First-principles data

Al2Ni3In (R-3m)
functional: PBEsol
bulk modulus: 141 GPa

TiGe₂O₆ (P3̄1m, trigonal)
functional: WC
volume: 9.6 Å³ per atom

CaAuZn2Si (I4mm), -3.6% uniaxial strain along [100]
functional: PET-OMAD-S (machine-learned potential)
lowest optical phonon at the zone centre (negative if imaginary): 96.14 cm⁻¹

LiMg₂AlO₄ (I4̄2m, tetragonal)
functional: PBEsol
shear modulus (Hill average): 47.44 GPa
Young's modulus (Hill average): 124.2 GPa
elastic constant C11: 141.5 GPa
elastic constant C12: 82.53 GPa
elastic constant C13: 97.79 GPa